B3LYP-D4/C-PCM predicts that the first transition state in the aqueous oxidation of the Ge-Si bond of Ge(OH)2-Si on an edge of a ten-atom cage cut from silicon and capped with H, as on a (100) face, with Si elsewhere (a cluster model of SiGe) by HO2⁻ (3 further explicit waters, etchant at 1 mol/L, multistep oxidation; at this point: Si-O forms) has a Ge–Si_LG distance (LG: leaving group) of 2.414 Å and an unsigned wavenumber of the imaginary mode of 79 cm^-1.
B3LYP-D4/C-PCM predicts that the intermediate in the aqueous oxidation of the Ge-Si bond of GeH(SiH3)(OH)-SiH3 (a cluster model of SiGe) by ClO⁻ (3 further explicit waters, etchant at 1 mol/L, multistep oxidation; at this point: with the bond whole) has a Ge–Si_LG distance (LG: leaving group) of 2.419 Å.
B3LYP-D4/C-PCM gives the third transition state in the aqueous cleavage of the Ge-Si bond of GeH2(OH)-SiH3 (a cluster model of SiGe) by F⁻ with NH4⁺ (3 further explicit waters, etchant at 1 mol/L, its parts already together, associative path; at this point: H transfer) a Ge–Si_LG distance (LG: leaving group) of 4.168 Å and an unsigned wavenumber of the imaginary mode of 937 cm^-1.